DFT results

free-standing HfO2 slab (parent phase: polar orthorhombic Pca21, orientation: (001), cation layers: 6), polar axis c, with 2 NH3 taken up on each face per 26 Å² cell, faces named by its polarization as cut; HSE06 on r²SCAN+rVV10 geometries (remark: not checked against measurements); energy of the crystal that it was cut from relative to the bulk monoclinic (P21/c) phase 72.4 meV per cation
isolated slab with 2 metal-atom layers built from bulk P42/nmc ZrO2 in the (110) orientation, indexed on a 3.6 × 3.6 × 5.2 Å cell, with 2 × (O replaced by 2 F) on each face per 26 Å² cell; one-shot HSE06 on r²SCAN+rVV10 orbitals and geometries (remark: not checked against measurements); energy of the crystal that it was cut from relative to the bulk monoclinic (P21/c) phase 96.6 meV per cation